Calculated properties

We ran HSE06 on r2SCAN geometries on an O atom (bonded to 1 In, 1 Ga and 2 Zn; 2.87 Å from the defect) at interstitial H (charge -1; as H on metal; nearest metals In at 1.9 Å, In at 2.1 Å, Zn at 2.7 Å, Zn at 2.9 Å and In at 3.1 Å) in a-In–Ga–Zn–O with cation ratio In:Ga:Zn = 5:1:6 (remark: such values missed their lab check; a learned potential made the glass; usually not the lowest form at this charge) and found that its quadrupole coupling C_Q of ¹⁷O is -2.16 MHz.

When an O atom (neighbours Ga at 1.83 Å (which has 4 O), Zn at 1.90 Å (4 O), Zn at 2.08 Å (4 O); 2.6 Å from the defect) at an O vacancy with one H 2.5 Å away (charge -1; as H on metal; the missing O was bonded to 1 Ga and 2 Zn; the metals nearest to the vacant site are Zn at 1.3 Å, Ga at 1.7 Å, Ga at 2.8 Å, Zn at 2.9 Å and Zn at 3.4 Å) in amorphous In-Ga-Zn oxide (In:Ga:Zn = 1:3:6) is calculated with LAK on r2SCAN geometries (remark: such values missed their lab check; a learned potential made the glass; metals trap two of the electrons, and in HSE06 such forms are almost never as stable as charge +1), the quadrupole coupling C_Q of ¹⁷O is 4.04 MHz and the field-gradient asymmetry η is 0.13.

We ran r²SCAN on an O atom (bonded to 2 Ga and 1 Zn; 2.89 Å from the defect) at an O vacancy (charge 0; the missing O was bonded to 2 Ga and 1 Zn; nearest metals Ga at 1.6 Å, Ga at 1.7 Å, Zn at 2.7 Å, Ga at 3.4 Å and Zn at 3.5 Å) in a-In–Ga–Zn–O with cation ratio In:Ga:Zn = 2:3:1 (remark: such values missed their lab check; a learned potential made the glass) and found that its quadrupole coupling C_Q of ¹⁷O is 6.05 MHz and its field-gradient asymmetry η is 0.69.

We ran HSE06 on r2SCAN geometries on an O atom (of a hydroxyl; neighbours Zn at 2.06 Å (which has 4 O), Ga at 2.07 Å (6 O), In at 2.50 Å (4 O); H at 0.971 Å; 0.97 Å from the defect) at interstitial H (charge -1; as a hydroxyl; nearest metals Ga at 2.4 Å, Zn at 2.5 Å, In at 2.6 Å, Zn at 2.8 Å and Zn at 2.8 Å) in a-In–Ga–Zn–O with cation ratio In:Ga:Zn = 1:3:2 (remark: such values missed their lab check; a learned potential made the glass; metals trap two of the electrons, and in HSE06 such forms are almost never as stable as charge +1) and found that its quadrupole coupling C_Q of ¹⁷O is -6.12 MHz and its field-gradient asymmetry η is 0.60.